Calculated properties

formula; symmetry; method; result
MgZnO₂; Pna2₁; r2SCAN; "rms displacement along one axis at 298 K (Mg) 0.080 Å; rms displacement along one axis at 298 K (Zn) 0.082 Å; rms displacement along one axis at 298 K (O) 0.081 Å"
SrTc₂O₈; R3̄; r2SCAN; "rms displacement along one axis at 298 K (Sr) 0.117 Å; rms displacement along one axis at 298 K (Tc) 0.118 Å; rms displacement along one axis at 298 K (O) 0.155 Å"
V3Fe; Pm-3n; r2SCAN; "rms displacement along one axis at 298 K (V) 0.065 Å; rms displacement along one axis at 298 K (Fe) 0.062 Å"
Mg3Ir3Si8; F-43m; r2SCAN; "rms displacement along one axis at 298 K (Mg) 0.100 Å; rms displacement along one axis at 298 K (Ir) 0.057 Å; rms displacement along one axis at 298 K (Si) 0.075 Å"
scandium oxysulphide (Sc₂O₂S); P3̄m1; r2SCAN; "rms displacement along one axis at 298 K (Sc) 0.065 Å; rms displacement along one axis at 298 K (O) 0.071 Å; rms displacement along one axis at 298 K (S) 0.072 Å"
Ba₂MnZn₂As₂O₂; I4/mmm; r2SCAN; "rms displacement along one axis at 298 K (Ba) 0.091 Å; rms displacement along one axis at 298 K (Mn) 0.104 Å; rms displacement along one axis at 298 K (Zn) 0.105 Å; rms displacement along one axis at 298 K (As) 0.090 Å; rms displacement along one axis at 298 K (O) 0.100 Å"
potassium tetrathiovanadate(V) (K₃VS₄); Pnma; r²SCAN+rVV10; "rms displacement along one axis at 298 K (K) 0.166 Å; rms displacement along one axis at 298 K (V) 0.117 Å; rms displacement along one axis at 298 K (S) 0.150 Å"
tsumoite (bismuth monotelluride); -; r²SCAN+rVV10; "rms displacement along one axis at 298 K (Bi) 0.122 Å; rms displacement along one axis at 298 K (Te) 0.108 Å"